DFT results

We ran r²SCAN+U on V₈In₇FeO₂₈ (space group C2, monoclinic) and found that its D_calc is 4.90 g/cc.
When GaMnSi (space group I4/mmm, tetragonal) is calculated with r2SCAN meta-GGA, the D_calc is 6.40 g/cc, the decomposition energy (negative if stable) is 122 meV/atom, the atomisation energy per atom is 3.69 eV atom⁻¹ and the N(EF) is 0.42 per eV per atom.
We ran DFT (PBEsol) on Pd3Pt2 (space group I4/mmm) and found that its D_calc is 16.03 g/cc and its N(EF) is 2.05 per eV per atom.
When TiP₄O₁₂ (space group Pbcn, orthorhombic) is calculated with r2SCAN meta-GGA, the D_calc is 2.56 g/cc, the decomposition energy (negative if stable) is 18 meV/atom and the atomisation energy per atom is 5.51 eV atom⁻¹.
When perovskite lanthanum tungsten nitride is calculated with r2SCAN meta-GGA, the D_calc is 9.34 g/cc, the decomposition energy (negative if stable) is -93 meV/atom and the atomisation energy per atom is 6.47 eV atom⁻¹.
We ran r2SCAN meta-GGA on Ru₇Ba₂O₁₈ (space group P1̄, triclinic) and found that its D_calc is 6.46 g/cc, its decomposition energy (negative if stable) is -4 meV/atom and its atomisation energy per atom is 5.19 eV atom⁻¹.
When Mg₆BaSi₂ (space group C2/m, monoclinic) is calculated with r2SCAN meta-GGA, the D_calc is 2.53 g/cc, the decomposition energy (negative if stable) is 97 meV/atom, the atomisation energy per atom is 2.54 eV atom⁻¹ and the N(EF) is 0.25 per eV per atom.
When MgGeN2 (Pna21) is measured, the density is 4.41 g/cm³ (X-ray density, X-ray powder diffraction). We ran DFT (PBEsol) on orthorhombic MgGeN2 (space group Pna21) and found that its D_calc is 4.40 g/cc and its decomposition energy (negative if stable) is -243 meV/atom.
When Al₂InN₃ (space group Cmc2₁, orthorhombic) is calculated with r2SCAN meta-GGA, the D_calc is 4.92 g/cc, the decomposition energy (negative if stable) is 8 meV/atom and the atomisation energy per atom is 5.11 eV atom⁻¹.
When Ga₃Zr (space group Pm3̄m, cubic) is calculated with r²SCAN+rVV10, the D_calc is 7.37 g/cc, the atomisation energy per atom is 4.27 eV atom⁻¹ and the N(EF) is 0.392 per eV per atom.
When MgSr₃₅Ba₁₈O₅₄ (space group P1, triclinic) is calculated with r2SCAN meta-GGA, the D_calc is 5.38 g/cc, the decomposition energy (negative if stable) is 36 meV/atom and the atomisation energy per atom is 5.22 eV atom⁻¹.
We ran DFT (PBEsol) on Pd₃EuB (space group Pm3̄m, cubic) and found that its D_calc is 10.10 g/cc, its decomposition energy (negative if stable) is 128 meV/atom and its N(EF) is 1.27 per eV per atom.
When Sn₂Cu₂Ca (space group C2/m, monoclinic) is calculated with r2SCAN meta-GGA, the D_calc is 6.36 g/cc, the decomposition energy (negative if stable) is -12 meV/atom, the atomisation energy per atom is 3.62 eV atom⁻¹ and the N(EF) is 0.34 per eV per atom.
When YIn3N4 (space group Cm) is calculated with r2SCAN meta-GGA, the D_calc is 6.26 g/cc, the decomposition energy (negative if stable) is 80 meV/atom and the atomisation energy per atom is 4.29 eV atom⁻¹.
We ran r²SCAN+rVV10 on SnCd₂GeAs₄ (space group I4̄, tetragonal) and found that its D_calc is 5.62 g/cc, its decomposition energy (negative if stable) is 3 meV/atom and its atomisation energy per atom is 2.96 eV atom⁻¹.
When Sc3ZrN4 (space group Cmmm) is calculated with DFT (PBEsol), the D_calc is 5.19 g/cc, the decomposition energy (negative if stable) is -1 meV/atom and the N(EF) is 0.15 per eV per atom.